DFT results

As2 Ga1 K2 Na1 (No. 72), under biaxial strain of -3% in the (001) plane, other dimensions fixed | PBEsol | lowest Γ-point phonon frequency excluding acoustic modes (imaginary reported as negative) 77.62 cm⁻¹
TiSTe (P-6m2) | TPSS | mean density of states in a window of roughly ±0.2 eV centred on EF 0.747 states/eV per atom | spin polarization near EF 26.86 % | maximum atom-resolved spin moment 0.196 μB
Ba1 Ca1 H18 Re2 (No. 164), under uniaxial strain of +2.4% in the [0001] direction | PBE | atomic volume 9 Å3/atom
Ag1 Mo1 (No. 65), -0.8% biaxial strain parallel to (001) | MACE-MPA-0 (machine-learned potential) | atomic volume 16 Å3/atom
F4 Mg1 Na2 (No. 139) | PBE+D3(BJ) | Debye temperature from elastic constants 492.1 K
TiGeSi2O8 (Imm2) | MS2 | electron effective mass 1.39 m₀
ordered PbS₀.₅Te₀.₅ (No. 6) | LDA | electron effective mass 0.58 m₀
Mo3 N4 V1 (No. 164) | MACE-MPA-0 (machine-learned potential) | elastic constant C44 182.6 GPa | isotropic Poisson ratio (VRH) 0.299 | polycrystalline longitudinal elastic wave velocity vl 8.832 km/s | isotropic aggregate VS 4.726 km/s | Debye temperature from elastic constants 736.2 K